First-principles data

When Tl4O5Te (I4/m) is calculated with r2SCAN, the m_h* (harmonic average over directions) is 0.868 m_e. When C14H10In2Cl4O4 (P-1) is calculated with HSE06+D3(BJ) (remark: doubtful), the m_h* (harmonic average over directions) is 5.202 m_e. We ran r2SCAN on MgAg2GeSe4 (Ama2) and found that its m_h* (harmonic average over directions) is 0.294 m_e, its optical transition energy (median) is 4.540 eV and its energy relative to the ordered I-4 structure is 11.75 meV per atom. We ran r2SCAN on a two-dimensional structure of WMo2S6 (+4.5% in-plane biaxial strain) and found that its m_h* (harmonic average over directions) is 1.619 m_e, its elastic strain energy is 61.40 meV per atom and its average in-plane stress σ_2D (+ tensile, − compressive) is 6.843 N/m. When rock salt BaO (Fm-3m) is calculated with PBEsol, the m_h* (harmonic average over directions) is 0.962 m_e. When C28H30O2S2 (P-1) is calculated with rVV10, the m_h* (harmonic average over directions) is 2.226 m_e. We ran vdW-DF-C09 on double perovskite LiLa2TaO6 (3 GPa) (remark: doubtful) and found that its m_h* (harmonic average over directions) is 2.246 m_e. When C16H22O8 (P-1) is calculated with r2SCAN, the m_h* (harmonic average over directions) is 2.857 m_e. We ran r2SCAN on RbNaAg2Te2 (P-3m1) and found that its m_h* (harmonic average over directions) is 0.196 m_e. We ran r2SCAN on AuNa2AsS4 (Pmn21) (on the lattice of AgNa2AsS4) and found that its m_h* (harmonic average over directions) is 1.182 m_e. When Be2Ge2P3As (C2) is calculated with TASK, the m_h* (harmonic average over directions) is 0.243 m_e. When LiYO2 (P4/nmm) is calculated with r2SCAN+D3(BJ) (remark: doubtful), the m_h* (harmonic average over directions) is 1.816 m_e. We ran r2SCAN on Na5H4F (R-3m) (-0.5% (0001) biaxial strain) and found that its m_h* (harmonic average over directions) is 2.294 m_e, its elastic strain energy is 0.128 meV per atom and its mean biaxial stress (tension positive) is -0.350 GPa. When GaAl5P4As2 (Cm) (+2% equibiaxial strain in (001), other strain components zero) is calculated with LDA, the m_h* (harmonic average over directions) is 0.318 m_e, the elastic strain energy is 9.791 meV per atom and the mean biaxial stress (tension positive) is 3.629 GPa. We ran PBEsol on Sn2Cd3Se4Te (Imm2) (remark: doubtful: the gap is so narrow that the bands may be inverted) and found that its m_h* (harmonic average over directions) is 0.620 m_e. When CH4N2O (P21212) is calculated with rVV10 (remark: doubtful), the m_h* (harmonic average over directions) is 3.132 m_e. We ran PBEsol on Cs3KRb2Se6 (Imm2) and found that its m_h* (harmonic average over directions) is 1.919 m_e. We ran N12 on Ca2BiInS5 (Cmc2_1) and found that its m_h* (harmonic average over directions) is 0.659 m_e. When Bi3ScS3Te3 (Pm) is calculated with rev-vdW-DF2 (remark: doubtful), the m_h* (harmonic average over directions) is 0.238 m_e. When LiVRhTl (F-43m) is calculated with vdW-DF-C09, the m_h* (harmonic average over directions) is 0.316 m_e, the Voigt–Reuss–Hill shear modulus is 33.71 GPa, the isotropic Young's modulus in the Voigt–Reuss–Hill (VRH) scheme is 93.72 GPa, the c11 is 176.8 GPa and the c12 is 125.0 GPa. When Sn4SiS4Se6 (P3m1) is calculated with rev-vdW-DF2 (remark: doubtful: the gap is so narrow that the bands may be inverted), the m_h* (harmonic average over directions) is 0.660 m_e. We ran PBEsol on AgZnCdTlS4 (Ama2) (remark: doubtful: the gap is so narrow that the bands may be inverted) and found that its m_h* (harmonic average over directions) is 0.123 m_e. We ran N12 on C2H4N2NiO4 (P2_1/c) (remark: not the ground state) and found that its m_h* (harmonic average over directions) is 5.851 m_e and its maximum local spin moment is 1.513 μB. We ran PBEsol on Bi12HfO20 (I23) and found that its m_h* (harmonic average over directions) is 0.877 m_e.